Formula & Case & Method & Remark & Result \\
\hline
bare a-InGaZnO$_{4}$ & C atom (bonded to 3 H and N; one of 6 alike) of intact adsorbed SiH(NMe2)3, coverage 0.86 per nm² & PBEsol ΔSCF on r2SCAN+rVV10 geometries & its lab check passed, but had no case like this; one small patch, and a learned potential made the glass; at best metastable, as a reacted form is lower; a bond of the surface opens & C 1s XPS peak position on a binding-energy scale zeroed at the adsorbate-free surface's vacuum level and calibrated with one measured line 291.28 eV \\
H$_{2}$* → 2 H* on CO-precovered Ir(111) (5.8 CO/nm²) & 1.03 nm² cell & harmonic transition-state theory on rev-vdW-DF2 & this method missed its lab check on clean surfaces' barriers; the saddle is mainly another motion than the bond's breaking & log10 of the forward rate constant in s⁻¹ at 200 °C 10.7; log10 of the forward rate constant in s⁻¹ at 300 °C 10.9; log10 of the forward rate constant in s⁻¹ at 400 °C 11.1; 300 °C reverse rate constant per site at unit coverages, log10(k/s⁻¹) 7.0; log10 of the unblocked reaction probability per gas-surface encounter at 300 °C (no blocking by the layer) -1.2 \\
the gas-phase dissociative electron attachment e⁻ + HfCl(NMe2) → HfCl⁻ + NMe2 & - & PBE0-D3(BJ)//ωB97X-D3(BJ) & not checked against measurements; the spin-orbit correction may lower a closed shell slightly too much & thermodynamic threshold (T = 0 K) 3.49 eV \\
interstitial H near the interface of h-BN on monolayer MoS2 & 0.5 Å into the h-BN from interface 1, bonded to 1 N at charge +1, bonded to 1 S at charge -1 & TASK & one site in one model; shallow levels aren't counted & equilibrium defect charge for any Fermi-level position within the band gap of monolayer MoS$_{2}$ 1 e \\